DFT results

Q: What does DD-RSH-CAM with spin-orbit coupling give for In4S5 [C2/m]?
A: The calculated energy band gap is 2.40 eV.
Experiment gives In4S5 (phase not stated) a band gap of 0.9 eV (single crystal, 293 K, p-type, from half-maximum of long-wavelength photoresponse edge, photoconductivity spectral edge).

Task: estimate the r2SCAN result for Cd3Y2Si [Pmc21].
Answer: calculated energy band gap 0.00 eV